Simulation summary

Crystal & Symmetry & System & Theory & Remark & Ionization potential [eV] \\
\hline
CuAuF$_6$ (010) surface & P2$_1$/c & 5.5-Å-thick slab & DFT-HSE06 & - & 10.22 \\
TlHBr$_2$ (100) surface & I4/mcm & 14.7-Å-thick slab & DFT-HSE06 & - & 6.62 \\
Sc$_4$YN$_5$ (100) surface & I4/m & 14.4-Å-thick slab & DFT (LDA) & - & 3.83 \\
InB2P2As & P3m1 & (11-20) surface, 3.5 Å film & DFT-HSE06 & - & 5.93 \\
OsCs$_2$Cl$_5$Br (100) surface & I4mm & 3.6-Å-thick slab & HSE12s & - & 6.33 \\
LuFrS$_2$ (11$\bar{2}$0) surface & R$\bar{3}$m & 6.0-Å-thick slab & DFT-HSE06 & - & 4.29 \\
CsTlTeSe2 & C2/m & (010) surface, 8.1 Å film & PBEsol+D3(BJ) & - & 3.71 \\
CuBaSb (11$\bar{2}$0) surface & P6$_3$/mmc & 4.5-Å-thick slab & N12-SX & - & 3.46 \\
In$_5$P$_2$As$_3$ (100) surface & I$\bar{4}$m2 & 6.4-Å-thick slab & r²SCAN+D4 & - & 5.17 \\
AlBN$_2$ (010) surface & Pc & 11.3-Å-thick slab & HISS & - & 6.08 \\
strontium dithionate & - & Cl replacing S in a sheet, dopant: Cl, 12.5% & DFT-PBEsol & - & 5.95 \\
NaBaAgSnSe4 & I-4 & (100) surface, 3.7 Å film & DFT-HSE06 & - & 6.34 \\
AlGa$_3$N$_4$ (11$\bar{2}$0) surface & R3m & 7.9-Å-thick slab & HSEsol+SOC & - & 6.39 \\
HgTl$_2$Br$_4$ (001) surface & C2/m & 7.7-Å-thick slab & TASK & - & 6.17 \\
barium thioaluminate (100) surface & I422 & 3.8-Å-thick slab & HSEsol+SOC & - & 6.53 \\
AlRbPH (11$\bar{2}$0) surface & P6$_3$mc & 4.0-Å-thick slab & DFT-r2SCAN & - & 3.81 \\
Hg$_2$CdSe$_2$Te (100) surface & Cmc2$_1$ & 19.8-Å-thick slab & HISS & - & 5.96 \\
AlCdAsSe (11$\bar{2}$0) surface & R3m & 4.1-Å-thick slab & TASK & - & 6.03 \\
ThFr$_2$I$_6$ (0001) surface & P$\bar{3}$m1 & 13.7-Å-thick slab & DFT-HSE06 & - & 6.54 \\
Bi$_2$Sb$_2$S$_3$Te$_3$ & - & 2D sheet & DFT (LDA) & - & 5.55 \\
MnK$_2$Cl$_4$Br$_2$ (101) surface & I4/mmm & 5.7-Å-thick slab & DFT-HSE06 & - & 7.29 \\
Ba5Bi2O2 & C2/m & (010) surface, 8.3 Å film & PBEsol+D3 & - & 1.62 \\
Sr$_4$BaO$_5$ (010) surface & C2/m & 5.5-Å-thick slab & DFT (LDA) & - & 2.33 \\
GaInB$_2$As$_4$ (010) surface & P1 & 3.7-Å-thick slab & DFT-r2SCAN & - & 5.42 \\
CaAs$_2$ (010) surface & Pnma & 3.8-Å-thick slab & mTASK & - & 4.38 \\
InZnAgTe$_3$ (010) surface & Cm & 6.7-Å-thick slab & vdW-DF3-opt1 & - & 5.30 \\
Zn$_6$S$_5$Te (100) surface & C2 & 5.8-Å-thick slab & r²SCAN+D3(BJ)-ATM & - & 5.77 \\
GeSi3 & I-42d & (110) surface, 3.9 Å film, hydrogen-capped & HSEsol+SOC & - & 5.47 \\
SnZrSe$_4$ & Imm2 & 2D sheet, 1L nanosheet & vdW-DF2 & doubtful & 6.01 \\
K$_2$SCl$_4$Br$_2$ (101) surface & I4/m & 11.3-Å-thick slab & MS1 & - & 6.25 \\
HfSn2S2Se4 & - & neutral Se vacancy (next to 2 Hf and 1 Sn) in a sheet, 27-atom cell & SCAN+rVV10 & - & 6.04 \\
hafnium monosulfide (110) surface & I4$_1$md & 13.1-Å-thick slab & DFT-r2SCAN & - & 2.89 \\